Simulation summary

According to rVV10, BiClH2I3Sc (P3m1) (remark: without LO-TO splitting) has a top zone-centre optical mode of 867 cm⁻¹.
According to SevenNet-0 (machine-learned potential), InAl3O6 (indium aluminum oxide) (C2/m) (remark: without LO-TO splitting) has a top zone-centre optical mode of 829 cm⁻¹.
According to DFT-PBEsol, the Ca-Pd-In-Sn compound CaPd4In2Sn (R-3m) (remark: without LO-TO splitting) has a top zone-centre optical mode of 223 cm⁻¹.
According to SG4, Hg3MgSTe3 (R3m) (remark: without LO-TO splitting) has a top zone-centre optical mode of 265 cm⁻¹.